Simulation summary

* La4Bi3Te in P2/c: PET-OMAD-S (machine-learned potential) (remark: doubtful: it relaxed to a cell whose proportions differ from the given one's by over 8%) Hill-averaged shear modulus G$_{H}$ 21.01 GPa, aggregate Young's modulus Y (VRH) 54.75 GPa, maximum phonon frequency at Γ (simulation cell) 122.5 cm^-1, ΔE relative to the I4/mmm configuration -2.711 meV atom⁻¹, Poisson's ratio ν$_{H}$ in the Hill approximation 0.303, longitudinal acoustic velocity (polycrystalline average) 3.091 km/s